When rutile-type chromium(IV) oxide (face: (0 0 1)) is calculated with PBEsol (remark: with most of the surface rearranged), the area-averaged γ of the equilibrium crystal shape (ECS) is 1.04 J/m^2, the fraction of the Wulff shape covered by the predominant {hkl} family is 38 %, the equilibrium crystal shape (ECS) flatness is 1, the particle elongation (Gibbs–Wulff construction) is 1.35, the ECS sphericity is 0.92 and the energy of formation of a 5 nm nanocrystal is -1.892 eV atom⁻¹.

When triclinic Li2Mo3Se3S (space group P1, No. 1) is calculated with HSE06, the calculated bandgap energy is 2.08 eV.

We ran r²SCANh on BaRu2Ge2 (space group I4/mmm) and found that its net magnetization is 0.00 μB/atom.

We ran the study of a defect (r²SCAN, against HSE06's band edges) on interstitial H in CaPo (space group P63/mmc) and found that its mid-gap defect formation energy in the most favourable chemical-potential limit is 1.87 eV.